Calculated properties

Boltzmann equation in r²SCAN+rVV10, with Al's mass set to 69.7 gives tetragonal AlGe$_2$Sb (I$\bar{4}$2d, tetragonal) (temperature: 300, mass of: Al, mass: 69.7) a share of the lattice thermal conductivity that is tunnelling between modes at 300 K by the Boltzmann equation in r2SCAN, with one element's mass changed of 0.86 %, a share of the heat-carrying phonons' scattering that is by four-phonon collisions at 300 K by the Boltzmann equation in r2SCAN, with one element's mass changed of 9.0 %, a free path beyond which half of the heat is carried at 300 K by the Boltzmann equation in r2SCAN, with one element's mass changed of 207.6 nm, a lattice thermal conductivity along a at 300 K by the Boltzmann equation in r2SCAN, with one element's mass changed of 19.36 W/(m K), a lattice thermal conductivity along b at 300 K by the Boltzmann equation in r2SCAN, with one element's mass changed of 19.36 W/(m K) and a lattice thermal conductivity along c at 300 K by the Boltzmann equation in r2SCAN, with one element's mass changed of 17.54 W/(m K).
Boltzmann equation in r²SCAN, with Bi's mass set to 118.7 predicts that cubic antiperovskite Ca$_3$BiN (temperature: 300, grain: 50, mass of: Bi, mass: 118.7) has a share of the lattice thermal conductivity that is tunnelling between modes at 300 K by the Boltzmann equation in r2SCAN, with one element's mass changed of 4.75 %, a share of the heat-carrying phonons' scattering that is by four-phonon collisions at 300 K by the Boltzmann equation in r2SCAN, with one element's mass changed of 11.0 %, a free path beyond which half of the heat is carried at 300 K by the Boltzmann equation in r2SCAN, with one element's mass changed of 15.2 nm, a lattice thermal conductivity along a at 300 K by the Boltzmann equation in r2SCAN, with one element's mass changed of 6.87 W/(m K), a lattice thermal conductivity along b at 300 K by the Boltzmann equation in r2SCAN, with one element's mass changed of 6.87 W/(m K) and a lattice thermal conductivity along c at 300 K by the Boltzmann equation in r2SCAN, with one element's mass changed of 6.87 W/(m K).
Boltzmann equation in r²SCAN, with Al's mass set to 69 predicts that orthorhombic ZnAl$_2$GeN$_4$ (Pmn2$_1$, orthorhombic) (temperature: 300, mass of: Al, mass: 69.0) has a share of the lattice thermal conductivity that is tunnelling between modes at 300 K by the Boltzmann equation in r2SCAN, with one element's mass changed of 0.22 %, a share of the heat-carrying phonons' scattering that is by four-phonon collisions at 300 K by the Boltzmann equation in r2SCAN, with one element's mass changed of 3.3 %, a free path beyond which half of the heat is carried at 300 K by the Boltzmann equation in r2SCAN, with one element's mass changed of 522.0 nm, a lattice thermal conductivity along a at 300 K by the Boltzmann equation in r2SCAN, with one element's mass changed of 91.97 W/(m K), a lattice thermal conductivity along b at 300 K by the Boltzmann equation in r2SCAN, with one element's mass changed of 91.71 W/(m K) and a lattice thermal conductivity along c at 300 K by the Boltzmann equation in r2SCAN, with one element's mass changed of 99.27 W/(m K).
Boltzmann equation in r²SCAN, with Al's mass set to 115 predicts that CdAlBiTe (R3m) (temperature: 300, mass of: Al, mass: 115.0) has a share of the lattice thermal conductivity that is tunnelling between modes at 300 K by the Boltzmann equation in r2SCAN, with one element's mass changed of 1.00 %, a share of the heat-carrying phonons' scattering that is by four-phonon collisions at 300 K by the Boltzmann equation in r2SCAN, with one element's mass changed of 24.0 %, a free path beyond which half of the heat is carried at 300 K by the Boltzmann equation in r2SCAN, with one element's mass changed of 141.2 nm, a lattice thermal conductivity along a at 300 K by the Boltzmann equation in r2SCAN, with one element's mass changed of 6.77 W/(m K), a lattice thermal conductivity along b at 300 K by the Boltzmann equation in r2SCAN, with one element's mass changed of 6.77 W/(m K) and a lattice thermal conductivity along c at 300 K by the Boltzmann equation in r2SCAN, with one element's mass changed of 5.96 W/(m K).